First-principles data

Formula; Space group; System; Method; Remark; Result
LaPd2Al3; P6/mmm; -; r²SCAN; -; "second-order elastic constant C33 210.9 GPa; second-order elastic constant C44 58.59 GPa; VRH Poisson's ratio 0.281; polycrystalline longitudinal sound velocity 5.447 km s⁻¹; polycrystalline transverse sound velocity 3.004 km s⁻¹; θD from elastic constants 375.9 K"
GeSc2Se2Te2; Imm2; -; GGA-PBEsol; -; enthalpy of formation -0.99 eV per atom
AgHF2; R-3m; -; GGA-PBEsol; -; me* 0.55 m0
ReRh3; P6_3/mmc; -; r²SCAN; doubtful: it includes the strain energy of another functional's geometry; enthalpy of formation -0.08 eV per atom
NiAg; Cmmm; -; GGA-PBEsol; -; net magnetization 0.10 μ_B/atom
PbZnTe2; -; sheet, -0.5% biaxial strain in its plane; PET-MAD-S 1.6 (machine-learned potential); -; lowest optical phonon frequency at Γ (imaginary shown as negative) 22.17 cm^-1
BiCuSeO; P4/nmm; -2% biaxial strain in the (110) plane; LDA; doubtful: the gap is so narrow that the bands may be inverted; me* 0.14 m0
CsPbIF2; P4/mmm; -; GGA-PBE; doubtful; "average high-frequency dielectric constant 3.551; long-wavelength index of refraction (isotropic average) 1.884"